Compound & Space group & System & Theory & Result \\
\hline
TaCoSi & R-3m & - & r2SCAN meta-GGA & Hill shear modulus 100.1 GPa; Hill-averaged Young's modulus 256.7 GPa; elastic stiffness c11 320.6 GPa; elastic stiffness c12 125.3 GPa; elastic stiffness c13 132.4 GPa \\
Zr5Zn2Al & I4/mmm & - & PET-MAD-S 1.6 (machine-learned potential) & Hill shear modulus 38.67 GPa; Hill-averaged Young's modulus 100.2 GPa; elastic stiffness c11 111.6 GPa; elastic stiffness c12 66.09 GPa; elastic stiffness c13 64.21 GPa; elastic stiffness c33 123.3 GPa \\
Mn$_2$SeTe & P3m1 & on the lattice of Cd2SeTe & r2SCAN meta-GGA & Hill shear modulus 15.11 GPa; Hill-averaged Young's modulus 38.96 GPa; elastic stiffness c11 51.66 GPa; elastic stiffness c12 21.61 GPa; elastic stiffness c13 18.35 GPa; elastic stiffness c33 57.26 GPa \\
Mo$_4$Mn$_5$CrCo$_2$ & C2/m & - & PET-OMat-S (machine-learned potential) & Hill shear modulus 106.0 GPa; Hill-averaged Young's modulus 278.2 GPa; ν$_H$ 0.312; v$_L$ (polycrystal) 6.460 km/s; shear sound speed (polycrystalline) 3.374 km/s; Debye temperature derived from elastic moduli 486.7 K \\
RbZn$_2$Br$_5$ & C2 & - & PET-MAD-S 1.6 (machine-learned potential) & Hill shear modulus 4.74 GPa; Hill-averaged Young's modulus 12.35 GPa; ν$_H$ 0.302; v$_L$ (polycrystal) 2.069 km/s; shear sound speed (polycrystalline) 1.103 km/s; Debye temperature derived from elastic moduli 114.6 K \\
Cu$_2$SnTe$_3$ & Cmc2$_1$ & - & PET-MAD-S 1.6 (machine-learned potential) & Hill shear modulus 18.61 GPa; Hill-averaged Young's modulus 49.57 GPa; ν$_H$ 0.332; v$_L$ (polycrystal) 3.501 km/s; shear sound speed (polycrystalline) 1.756 km/s; Debye temperature derived from elastic moduli 191.2 K \\
TiRh2Al & Fm-3m & - & MACE-MPA-0 (machine-learned potential) & Hill shear modulus 45.59 GPa; Hill-averaged Young's modulus 126.8 GPa; elastic stiffness c11 213.5 GPa; elastic stiffness c12 184.2 GPa; elastic stiffness c44 92.86 GPa; ν$_H$ 0.391 \\
Ta$_{12}$Os$_3$Ir & I4/mmm & - & MACE-MPA-0 (machine-learned potential) & Hill shear modulus 90.03 GPa; Hill-averaged Young's modulus 244.7 GPa; elastic stiffness c11 389.8 GPa; elastic stiffness c12 252.5 GPa; elastic stiffness c13 222.8 GPa; elastic stiffness c33 429.5 GPa \\